{"formula": "amorphous Si3N4 with F and NH surface densities of 4.3 and 4.3 nm⁻², respectively", "case": "etch step (*N)2(*NH)SiF + HF(g) → (*N)2SiF2···*NH2 (HF adding across the Si-N back bond (to *NH)), at the Si that starts bonded to F at 1.59, N at 1.69, N at 1.80 and N at 1.84 Å, 1.16 nm² cell", "xc": "RPBE//r2SCAN+rVV10", "remark": "not checked against measurements; one patch of a glass that a learned potential made; one site of one small amorphous model; the surface is metastable, as it has a lower form", "reactant adsorption energy (negative if bound) [eV]": -0.25}
{"formula": "F-doped amorphous In-Zn-O (one F_O, In:Zn = 1:2)", "case": "at an O site originally bonded to Zn at 1.95 Å, Zn at 1.98 Å, In at 2.17 Å, In at 2.28 Å", "xc": "HISS", "remark": "a learned potential made the glass; not checked against measurements; one site in one model; may include the glass's own relaxation", "Fermi level, counted upwards from the conduction band minimum, at which the ion takes two electrons and parts into a neutral O vacancy and a distant ion (charge +1) [eV]": 0.60}
{"formula": "reaction MoCp(CO)2(NO)* → Mo(CO)2(NO)* + (Cp)* on Mo(110) precovered with 9.1 NH per nm²", "case": "1.75 nm² cell", "xc": "r2SCAN+rVV10//rev-vdW-DF2", "remark": "the same calculation in rev-vdW-DF2 missed its lab check on clean surfaces' barriers; the layer has a lower arrangement that the search missed; the layer rearranges into a higher form than its reference, and a lower one may exist; a lower path may have been missed; DFT didn't follow the whole path", "E_a from the adsorbed reactant [eV]": 4.55, "transition-state energy relative to the gas-phase reactant [eV]": -1.38}
{"formula": "cuprite red copper oxide", "case": "V_Cu-Cl_O complex, in its lowest form at each charge", "xc": "HSE06 hybrid DFT", "remark": "the supercell may bias an open shell's anisotropy; not checked against measurements", "formation energy change ΔE_form at the VBM for defect charge -1 and a -1.5% hydrostatic change in cell volume [meV]": -60}
{"formula": "amorphous InZnO_x (In/Zn = 5/1)", "case": "In atom (bonded to 6 O at 2.08 to 2.58 Å), defect-free, quenched sample 7", "xc": "r2SCAN with semicore states", "remark": "such values missed their lab check, which had only other elements; a learned potential made the glass", "¹¹⁵In quadrupole coupling C_Q (eQV_zz/h) [MHz]": -262}
{"formula": "4H-SiC(000-1) slab whose top C atoms each carry one H", "case": "etch step (*Si)3CH + O(g) → (*Si)3C• + OH(g) (O• taking H), 0.98 nm² cell", "xc": "RPBE//r2SCAN+rVV10", "remark": "r2SCAN+rVV10 missed its lab check on barriers; on the hexagonally stacked one of this polytype's two terraces; semilocal DFT tends to lower or remove radicals' barriers", "transition-state energy vs. reactants at infinite separation [eV]": -0.36}
{"formula": "tetragonal (P42/nmc) HfO2 co-doped with 6.25 at.% Sc and 6.25 at.% P (cation basis)", "case": "stress-free, one quasi-random Hf28Sc2P2O64 cell", "xc": "r2SCAN+rVV10", "remark": "the tetragonal cell is distorted, and is tetragonal only on average", "average Bader charge of Sc [e]": 2.14, "average Bader charge of Hf [e]": 2.74, "average Bader charge of P [e]": 3.87, "average Bader charge of O [e]": -1.39}
{"formula": "amorphous GaZnO_x (Ga/Zn = 1/2)", "case": "Zn atom (bonded to 4 O at 1.90 to 2.02 Å), defect-free, quenched sample 4", "xc": "r2SCAN with semicore states", "remark": "such values missed their lab check; a learned potential made the glass", "C_Q (e²qQ/h) of ⁶⁷Zn [MHz]": 28.8}
{"formula": "amorphous 2:1:3 indium-gallium-zinc oxide", "case": "Zn atom (bonded to 4 O; 3.96 Å from the defect) at an O vacancy (charge 0; the missing O was bonded to 2 In, 1 Ga and 1 Zn; nearest metals In at 1.7 Å, Zn at 1.9 Å, Ga at 2.1 Å, In at 2.7 Å and Zn at 3.7 Å)", "xc": "LAK on r2SCAN geometries", "remark": "such values missed their lab check; a learned potential made the glass", "C_Q (e²qQ/h) of ⁶⁷Zn [MHz]": 25.4}
{"formula": "AlN(10-10), with one NH2 on each top Al and one H on each top N", "case": "band of the Hf-N stretch of N bonded to two C and Hf (mixed with the rock of CH3 bonded to N; 2 modes per cell) at the reacting site after the step N-H* + Hf(NMe2)4 → N-Hf(NMe2)3* + HNMe2, 0.9 nm² cell", "xc": "DFT (PBEsol)", "remark": "the product may have lower forms", "harmonic vibrational frequency (intensity-weighted average) [cm-1]": 513}
{"formula": "the reaction TaH2(NH2)Cp2* → TaH2Cp2* + NH2* on N-terminated ε-TaN(10-11)", "xc": "harmonic transition-state theory on r2SCAN+rVV10//rev-vdW-DF2", "remark": "the same calculation in rev-vdW-DF2 missed its lab check on barriers; an adsorbate's ring lies on the surface, and has nearly left its metal; the barrier may be too low, as DFT didn't follow the whole path", "log10 k_b (s⁻¹ per site, unit coverages) at 300 °C": -8.6}
{"formula": "non-crystalline Zn2SiO4", "case": "reaction Si-O + CH3OH → Si-OCH3 + H-O of one molecule with one Si-O bond, at one 1.62 Å bond picked as typical, with the attacked Si bonded to 4 O, and the leaving O to 1 Si and 2 Zn at angles of 120° and 141° to the bond", "xc": "transition-state theory on r2SCAN+rVV10", "remark": "not checked against measurements; a learned potential made the glass; other bonds change too; the search is unsure in glasses with a metal; rough, as the saddle's unstable mode wasn't resolved; leaves out any barrier to the bond's final parting; no tunnelling or back reaction", "log10(r/s⁻¹) for the per-bond rate r at 400 °C and an equilibrium gas pressure of 1 bar": -17.8, "log10(r/s⁻¹) for the per-bond rate r at 900 °C and an equilibrium gas pressure of 1 bar": -9.1}
{"formula": "amorphous InGaO_x (In/Ga = 1/1)", "case": "O atom (bonded to 1 In and 2 Ga; 3.33 Å from the defect) at interstitial H (charge +1; as a hydroxyl; nearest metals In at 2.7 Å, In at 2.7 Å, In at 2.8 Å, Ga at 3.0 Å and Ga at 3.4 Å)", "xc": "r2SCAN meta-GGA", "remark": "such values missed their lab check; a learned potential made the glass", "¹⁷O quadrupolar coupling constant C_Q [MHz]": 5.30, "quadrupolar asymmetry": 0.70}
{"formula": "amorphous Al2O3 with 7.2 OH per nm²", "case": "O atom (bonded to C and Si, and to Al of the surface) of intact adsorbed Si(OEt)4, coverage 0.45 per nm²", "xc": "PBEsol ΔSCF on r2SCAN+rVV10 geometries", "remark": "its lab check passed, but had no case like this; one small patch, and a learned potential made the glass; the surface is metastable, as it has a lower form", "O 1s core ionization energy (relative to the vacuum level of the surface with no adsorbate, calibrated using one experimental peak) [eV]": 538.64, "O 1s CLS relative to the substrate component [eV]": 2.60}
{"formula": "aqueous oxidation of the Si-Sb bond of SiH2(OH)-SbH2 (a cluster model of antimony-doped silicon) by H2SO5", "case": "3 further explicit waters, etchant at 1 mol/L, its parts already together, one-step oxidation", "xc": "ωB97M-V/SMD//B3LYP-D4", "remark": "this method missed its lab check; the change with temperature is unreliable; a lower path may exist", "effective activation Gibbs energy at 80 °C (maximum rise above the lowest preceding minimum, reactants included) [kJ/mol]": 77.1, "log₁₀(k_TST/s⁻¹) per bond (80 °C, [preassociated etchant] = 1 M)": 1.5, "effective activation Gibbs energy at 130 °C (maximum rise above the lowest preceding minimum, reactants included) [kJ/mol]": 85.8, "log₁₀(k_TST/s⁻¹) per bond (130 °C, [preassociated etchant] = 1 M)": 1.8}
{"formula": "clean Ta(110)", "case": "ordered monolayer of the alkyne C8H6 (R-C≡CH → RCC* + ½ H2, R = phenyl), 3.72 molecules per nm², 2 per cell", "xc": "BEEF-vdW on rev-vdW-DF2 geometries", "remark": "this kind of calculation missed its lab check; such changes were mostly too negative", "work function change upon coating [eV]": -0.73}
{"formula": "amorphous 3:2:1 indium-gallium-zinc oxide", "case": "O atom (bonded to 2 In, 1 Ga and 1 Zn; to 3 In and 1 Zn without the defect; 3.40 Å from the defect) at an O vacancy holding two H (charge +2; as one H on metal and a hydroxyl; the missing O was bonded to 3 In and 1 Ga; nearest metals In at 2.1 Å, In at 2.2 Å, Ga at 2.4 Å, In at 2.4 Å and Ga at 3.7 Å)", "xc": "r2SCAN meta-GGA", "remark": "not checked against measurements; a learned potential made the glass; without the cell's charged background, about 0.2 eV higher per unit of positive charge; with the core hole its sign may differ", "O 1s binding energy shift in the initial-state approximation, relative to the O mean in the pristine film [eV]": 0.17, "O 1s binding energy shift without final-state effects, relative to the same atom in the absence of the defect [eV]": 0.36}
{"formula": "amorphous SiBCN with 8% H (modelled as Si28B24N54C8H10)", "case": "one NO molecule, at one cell's bottleneck, centred 1.73 Å from the nearest atom of the undisturbed glass, closest contact O to H 2.03 Å, at the transition state", "xc": "r2SCAN+rVV10", "remark": "the glass is a bond-switching model; the search can miss sites where the gas takes an electron or reacts; for the intact gas, which may also react with the glass; what the saddle joins is unconfirmed; the barrier is only a lower bound for its path; the top is approximate, as no saddle converged", "net molecular charge (Bader) [e]": -0.13, "spin moment on the molecule normalized to the free-molecule value": 0.90, "internuclear distance of the molecule's bond [Å]": 1.169, "largest single-atom displacement of the glass network [Å]": 0.47, "ΔE_strain of the amorphous host [eV]": 0.16}
{"formula": "amorphous In-Ga-Zn oxide (In:Ga:Zn = 3:1:1)", "case": "O atom (bonded to 1 In, 1 Ga and 2 Zn; 2.99 Å from the defect) at an O vacancy with one H 3.6 Å away (charge -1; as H on metal; the missing O was bonded to 2 In and 1 Zn; the metals nearest to the vacant site are In at 1.6 Å, In at 2.1 Å, In at 2.2 Å, Zn at 2.6 Å and Zn at 3.1 Å)", "xc": "LAK on r2SCAN geometries", "remark": "such values missed their lab check; a learned potential made the glass; it may ionize in a larger cell; metals trap two of the electrons, and in HSE06 such forms are almost never as stable as charge +1", "¹⁷O quadrupolar coupling constant C_Q [MHz]": 1.52}
{"formula": "monoclinic hafnium(IV) oxide", "sg": "P21/c, No. 14", "case": "Nb_Hf-Ca_Hf complex, charge 0, spin 1/2, about C1 symmetry, nucleus: O with 3 Hf at 2.04 to 2.19 Å, 2.79 Å from the atom with the most spin", "xc": "r2SCAN on HSE06 geometries", "remark": "this charge is never the stable one; in a test radical the isotropic part was over 25% off the all-electron value", "isotropic ¹⁷O HFCC [MHz]": -10.4, "anisotropic part b of the ¹⁷O hyperfine interaction (A∥ = a_iso + 2b) [MHz]": -9.17}
{"formula": "magnesium monoxide", "sg": "Fm-3m, No. 225", "case": "Na_Mg-N_O complex, charge +3, spin 1/2, about C1 symmetry, nucleus: O with 1 N at 1.36 Å, 3 Mg at 2.12 to 2.34 Å and 1 Na at 2.21 Å, 1.36 Å from the atom with the most spin", "xc": "HSE06 hybrid DFT", "¹⁷O HFC principal value A_ii (lowest in magnitude) [MHz]": 11.3, "oxygen-17 hyperfine interaction tensor eigenvalue with the middle absolute value [MHz]": 13.7, "principal component of A(¹⁷O) with the largest absolute value [MHz]": -80.5, "core-polarisation term of the isotropic ¹⁷O HFCC [MHz]": 23.6}
{"formula": "amorphous In-Ga-Zn oxide (In:Ga:Zn = 1:1:2)", "case": "O atom (bonded to 2 In and 2 Zn; to 2 In and 1 Zn without the defect; 3.08 Å from the defect) at an O vacancy (charge 0; the missing O was bonded to 1 In, 1 Ga and 2 Zn; nearest metals Ga at 1.6 Å, In at 1.6 Å, Zn at 2.7 Å, Zn at 2.9 Å and Ga at 3.1 Å)", "xc": "LAK on r2SCAN geometries", "remark": "such values missed their lab check; a learned potential made the glass", "¹⁷O quadrupolar coupling constant C_Q [MHz]": -2.83}
{"formula": "monoclinic gallium sesquioxide", "case": "Ge_Ga-Fe_Ga complex, charge 0, spin 2, on the Ga site with 4 O at a mean 1.84 Å and the Ga site with 6 O at a mean 2.00 Å, about C1 symmetry, nucleus: O with 3 Ga at 1.85 to 2.06 Å and 1 Fe at 2.09 Å, 2.09 Å from the atom with the most spin, mean of 2 alike", "xc": "DD-PBE0 on HSE06 geometries", "remark": "the sign means little, as η is near 1", "e²qQ/h for ¹⁷O [MHz]": 3.28}
{"formula": "SiO2(101) (α-cristobalite, 4.9 single silanols/nm²)", "case": "band of the symmetric Si-C stretch of CH3 bonded to Si (mixed with the symmetric Si-O stretch of O bonded to two Si; one mode per cell) at the reacting site before the step O-SiMe3* + AlMe3 → O-AlMe2* + SiMe4 (earlier: SiMe3(NMe2) binds at O-H and loses NMe2 as HNMe2), 1.6 nm² cell", "xc": "rev-vdW-DF2", "remark": "such values missed their lab check in r2SCAN+rVV10; less sure, as it couples to atoms that were held", "harmonic frequency [cm-1]": 579}
{"formula": "wurtzite zinc monoxide", "sg": "P63mc, No. 186", "case": "V_Zn-S_O complex, charge -2, Cs symmetry, local vibrational mode: the 3rd highest of 4 found about its light atoms, mainly a stretch of Zn-S, in a phonon gap", "xc": "HSE06 at r2SCAN's lattice", "remark": "its lab check passed, but had no case like this", "harmonic vibrational frequency [cm-1]": 326}
{"formula": "decomposition of Al(CH3O)I2* to AlI2* + CH3O* on D0₂₃-structured (I4/mmm) ZrAl3(110) with Al termination", "xc": "RPBE//rev-vdW-DF2", "E_a from the adsorbed reactant [eV]": 0.67, "transition-state energy relative to the gas-phase reactant [eV]": -1.27}
{"formula": "the aqueous cleavage of the Si-N bond of SiF3-NHCH3 (a cluster model of SiCN) by water (helped by H3PO4)", "case": "3 further explicit waters, etchant at 1 mol/L, associative path", "xc": "ωB97M-V/SMD//B3LYP-D4", "remark": "this method missed its lab check", "Gibbs free energy of TS4 (Si–O cleavage and H transfer) relative to the separated reactants at 25 °C [kJ/mol]": -17.3, "free energy of the adduct INT4 relative to the isolated reactants at 25 °C [kJ/mol]": -51.2, "Gibbs energy change from the separated reactants to the fifth transition state (Si–N bond rupture) at 25 °C [kJ/mol]": -5.5, "Gibbs free energy of the product complex relative to the separated reactants at 25 °C [kJ/mol]": -71.8}
{"formula": "Pca2_1 Hf0.5Zr0.5O2(111) ferroelectric capacitor with Pt(111) electrodes under short-circuit boundary conditions", "case": "6 cation planes thick, ordered alloy, fcc Pt strained to fit the film, abrupt single-domain model, polarization counted from cubic fluorite, with La in place of all the outermost cations and 1/2 O removed for each outermost cation at its top interface, at the bottom electrode", "xc": "PBEsol on r2SCAN+rVV10 geometries", "remark": "the same calculation in r2SCAN+rVV10 missed its lab check; an electrode reconstructed; includes any change in the interface's bonding", "Δφ_Bn on switching P from pointing toward the electrode to pointing away from it [eV]": 0.10}
{"formula": "InN (10-10) surface, otherwise clean", "case": "reaction H2O(g) + H* → OH* + H2(g) (exchange with a surface group; the molecule's H atom bonds to the surface group's H atom, and the rest of the molecule stays on the surface) at a surface In atom, 1.61 nm² cell", "xc": "RPBE//r2SCAN+rVV10", "remark": "not checked against measurements", "adsorption energy before reaction (negative if bound) [eV]": -0.42, "overall reaction energy, from separated reactants to separated products [eV]": -0.12, "reaction energy excluding product desorption (separated reactants to adsorbed products) [eV]": -0.09, "desorption energy of the gas-phase product [eV]": -0.03}
{"formula": "amorphous 1:3:6 indium-gallium-zinc oxide", "case": "O atom (bonded to 4 Zn; 3.07 Å from the defect) at an O vacancy with one H 4.2 Å away (charge -1; as H on metal; the missing O was bonded to 1 Ga and 3 Zn; the metals nearest to the vacant site are Zn at 1.4 Å, Zn at 1.4 Å, Zn at 1.6 Å, Zn at 3.4 Å and Zn at 3.4 Å)", "xc": "HSE06 on r2SCAN geometries", "remark": "such values missed their lab check; a learned potential made the glass; metals trap two of the electrons, and in HSE06 such forms are almost never as stable as charge +1; the sign means little, as η is near 1", "¹⁷O quadrupolar coupling constant C_Q [MHz]": 2.19}
{"formula": "surface reaction CoCl2(ads) → CoCl(ads) + Cl(ads) on Al/Co-terminated CoAl(110) initially covered with CH3CH(CH2)CH3 at 3.3 per nm²", "case": "0.91 nm² cell", "xc": "RPBE//rev-vdW-DF2", "remark": "the saddle has no imaginary mode on a rigid slab; the barrier may be too low, as DFT didn't follow the whole path", "E_a from the adsorbed reactant [eV]": 0.09, "reverse reaction barrier with respect to separately adsorbed products [eV]": 1.31, "transition-state energy relative to the gas-phase reactant [eV]": -1.39}
{"formula": "amorphous InZnO_x (In/Zn = 1/5)", "case": "H atom (neighbours Zn at 1.62 Å (which has 3 O), Zn at 1.71 Å (3 O); nearest O at 2.42 and 2.97 Å) at an O vacancy holding one H (charge +1; as H on metal; the missing O was bonded to 4 Zn; nearest metals Zn at 1.9 Å, Zn at 2.0 Å, Zn at 2.1 Å, Zn at 3.1 Å and Zn at 3.1 Å)", "xc": "HSE06 on r2SCAN geometries", "remark": "such values missed their lab check, which had only other elements; a learned potential made the glass", "²H quadrupolar coupling constant (C_Q) [MHz]": 0.059, "quadrupolar asymmetry": 0.58}